Computed values

Within DFT-r2SCAN, a lead-on-aluminum substitution (Pb<sub>Al</sub>) in TiAl<sub>2</sub> (space group I4/mmm) (1-in-18 replacement) is found to have a lattice constant a of 2.941 Å, a length of lattice vector c of 11.38 Å, a mean dopant–neighbour distance over the 12 closest atoms of 2.925 Å and a relative change in volume per atom of 3.042 %.
Within r2SCAN+SOC, a magnesium-on-bismuth substitution (Mg<sub>Bi</sub>) (3-fold site) in Bi<sub>4</sub>As<sub>3</sub> (space group R-3m) (1-in-16 replacement) (remark: doubtful) is found to have a density of states N(E) averaged over approximately E<sub>F</sub> ± 0.4 eV of 0.458 states/eV per atom.
A cobalt-on-iron substitution (Co<sub>Fe</sub>) in Nb<sub>2</sub>Fe (space group I4/mcm) (1-in-8 replacement) was studied in DFT-HSE06, where its density of states N(E) averaged over approximately E<sub>F</sub> ± 0.4 eV equals 0.711 states/eV per atom.
YCu<sub>4</sub> (space group I4/mmm) was studied in DFT-r2SCAN, where its cell volume per atom equals 15.2 Å^3/atom.
Within PET-OMat-S (machine-learned potential), MgZr<sub>2</sub>In (space group I4/mmm) is found to have a cell volume per atom of 21.9 Å^3/atom.
An antimony-on-arsenic substitution (Sb<sub>As</sub>) in GaAlNAs (space group P222<sub>1</sub>) (1-in-8 replacement) was studied in HSE12s, where its density of states N(E) averaged over approximately E<sub>F</sub> ± 0.4 eV equals 0.118 states/eV per atom.
Within OFR2, Pt<sub>3</sub>Pd<sub>2</sub>Zn<sub>4</sub> (11-20) (space group P-3m1) (8.5 Å thick film) is found to have a density of states N(E) averaged over approximately E<sub>F</sub> ± 0.2 eV of 0.340 states/eV per atom.
Within r2SCAN+rVV10, Sc substituting for Ti in NiAs-type TiSe (space group P63/mmc) (1 in 18) is found to have a density of states N(E) averaged over approximately E<sub>F</sub> ± 0.4 eV of 0.662 states/eV per atom.